Calculated properties

With PBEsol, we obtain for the (0001) surface of HfZr2S6 [P-3m1] (8.7 Å film) a valence band maximum below the vacuum level of 5.2 eV.
Calculations on the (11-20) face of In2GaP2Sb [P3m1] (4.3 Å film) with WC yield a valence band maximum below the vacuum level of 5.3 eV.
Calculations on the (11-20) face of GaAlNP [P3m1] (7.0 Å film) with SCAN yield a valence band maximum below the vacuum level of 5.5 eV.
Calculations on a freestanding sheet of InSbTe3 [R3m] (1 layer) with PBE+D3(BJ) (remark: doubtful) yield a valence band maximum below the vacuum level of 5.2 eV.
With SCAN, we obtain for the (100) face of B3NP2 [Imm2] (6.0 Å film) a valence band maximum below the vacuum level of 5.8 eV.
Calculations on a freestanding sheet of ordered Sn0.5Ge0.5Bi2Te4 [C2/m] (2 layers) with vdW-DF-C09 yield a valence band maximum below the vacuum level of 5.0 eV.
With PBEsol, we obtain for the (11-20) face of ordered Mg0.2Cd0.2Zn0.6S [R3m] (7.8 Å film) a valence band maximum below the vacuum level of 6.1 eV.
Calculations on the (11-20) face of GaBAs2 [R3m] (7.4 Å film) with LDA yield a valence band maximum below the vacuum level of 5.1 eV.
With HSE03, we obtain for the (010) face of Ta2O5 [Cmmm] (6.5 Å film) a valence band maximum below the vacuum level of 6.5 eV.
With PBE, we obtain for the (100) face of GeZrO4 [Cmmm] (13.2 Å film) a valence band maximum below the vacuum level of 7.7 eV.
With PBE+D3(BJ), we obtain for a freestanding sheet of ordered BiSbSe1.5Te1.5 [Pm] (2 layers) (remark: doubtful) a valence band maximum below the vacuum level of 4.7 eV.
With LDA, we obtain for a freestanding sheet of ordered In0.75Ga0.25Te0.5Se0.5 [Cm] (1 layer) (remark: doubtful) a valence band maximum below the vacuum level of 5.7 eV.
Calculations on the (11-20) face of ordered Mg0.5Zn0.5O [P-6m2] (3.5 Å film) with r²SCAN yield a valence band maximum below the vacuum level of 4.9 eV.
In experiments on SnS (Pnma), the ionisation energy is 4.71 eV (single crystal, 300 K, XPS). With PBE, we obtain for the (010) face of SnS [Pnma] (8.0 Å film) a valence band maximum below the vacuum level of 5.0 eV.
With r2SCAN+rVV10, we obtain for a freestanding sheet of AlCl3 [C2/m] (1 layer) a valence band maximum below the vacuum level of 8.3 eV.
With PBEsol, we obtain for the (11-20) face of ordered In0.5Al0.5Sb [R3m] (9.0 Å film) a valence band maximum below the vacuum level of 4.8 eV.